Within PBE, a two-dimensional crystal of diindium trisulfide (In2S3) is found to have an electron affinity χ of 5.75 eV.

Mg2In2O5 (C2/m) was studied in PBEsol+D3(BJ), where its calculated minimum direct energy gap equals 1.603 eV.

In2Hf2O7 (C2/m) was studied in PBE, where its mean Hf-site bond distance (CN = 4) equals 1.978 Å.

cubic barium metatitanate (Pm-3m) (biaxially strained by +2.4% in the (001) plane, cell otherwise fixed) was studied in rigid-ion Morse (force field), where its elastic strain energy equals 15.17 meV atom⁻¹ and its mean in-plane normal stress in the tension-positive convention equals 7.402 GPa.

Within PBE+SOC, Au1 Na1 Te1 (P4/nmm) is found to have a minimum optical phonon frequency ω_min at the Γ point (imaginary modes negative) of -35.49 cm^-1.

As measured, Al0.5In0.5N (alloy, wurtzite, P63mc) has an optical gap of 2.56 eV (film, sputtered on sapphire, degenerate n-type 10^20-10^21 cm-3, Burstein-Moss shifted). InAlN2 (P-6m2) was studied in HSE06, where its calculated minimum direct energy gap equals 2.389 eV.

2H-Si0.5Ge0.5 was studied in PBE, where its lattice constant a equals 3.953 Å, its c equals 6.527 Å, its theoretical density equals 3.788 g/cm³, its average nearest-neighbor distance equals 2.425 Å, its shortest Si–X distance (X in the first shell) equals 2.425 Å and its longest Si–X distance (X = first-shell neighbor) equals 2.442 Å.

In2 Ni7 Rb4 (R-3m) was studied in PBE, where its lattice constant a equals 6.259 Å and its c equals 28.36 Å.

TiTaNb2N4 (P4/mmm) (at 3 GPa) was studied in PBEsol, where its lattice constant a equals 3.064 Å, its c equals 8.625 Å, its theoretical density equals 9.652 g/cm³, its average nearest-neighbor distance equals 2.127 Å, its shortest N–X distance (X in the first shell) equals 2.107 Å and its longest N–X distance (X = first-shell neighbor) equals 2.205 Å.

Within LDA, O7 W1 Zn4 (F-43m) (+2% equibiaxial strain in (111)) is found to have a volume per atom of 12.6 Å^3/atom.

Within r2SCAN, Fe1 La2 O6 Sc1 (R-3) (5 GPa) (remark: doubtful: the run may have ended in a false, metastable or unconverged electronic or spin state) is found to have a change in cell volume of -7.341 %.

CuAl2 (Fm-3m) (on the lattice of AuAl2) was studied in PBE, where its average nearest-neighbor distance equals 2.628 Å and its mean Cu-site bond distance (CN = 8) equals 2.628 Å.